Simulation summary

Task: estimate the RPBE//r2SCAN+rVV10 result for the reaction O-Sb(OEt)2* + Sb(SiMe3)3 → O-Sb(OEt)(Sb(SiMe3)2)* + SiMe3(OEt) (ligand swap with a co-reactant; following O-H* + Sb(OEt)3 → O-Sb(OEt)2* + EtOH; the grafted Sb is bonded to one O of the surface) on low-cristobalite SiO₂(101) with 4.9 single silanol groups per square nanometre (1.63 nm² slab cell) (remark: not checked against measurements).
Answer: reactant adsorption energy (negative if bound) 0.67 eV, ΔE_rxn from the separated reactants to the separated products -0.38 eV, ΔE_rxn from the separated reactants to the separated products, at the most favourable site found -0.70 eV and E_rxn with the gaseous product still adsorbed, relative to the separated reactants 1.26 eV